DFT results

tungsten disilicide (WSi2) (#139), randomly placed P atoms on Si sites, 12.2 per 100 lattice sites, or 18% of the Si sites
functional: r2SCAN on PBEsol geometries
electronic density of states at the Fermi energy, N(EF): 0.21 states/(eV atom)

HfNi3 (P63/mmc), r2SCAN structure
functional: LAK
ρλ along the a axis at constant λ: 62.8 ×10⁻¹⁶ Ω m²
ρλ along the c axis at constant λ: 24.7 ×10⁻¹⁶ Ω m²
ρ0λ from the directionally averaged conductivity in the constant-mean-free-path approximation: 41.4 ×10⁻¹⁶ Ω m²

low-density non-crystalline InGaZnO4 (mass density 5.53 g/cm³), O atom (bonded to 1 In, 2 Ga and 1 Zn at 1.90 to 2.36 Å), defect-free, quenched sample 8
functional: HSE06 on r2SCAN geometries
remark: such values missed their lab check; a learned potential made the glass
¹⁷O C_Q: -2.51 MHz

rhodium silicide (RhSi) (#62), randomly placed interstitial O atoms, 6.0 per 100 lattice sites
functional: r2SCAN on PBEsol geometries
remark: many defects may have changed form on relaxing
electronic density of states at the Fermi energy, N(EF): 0.31 states/(eV atom)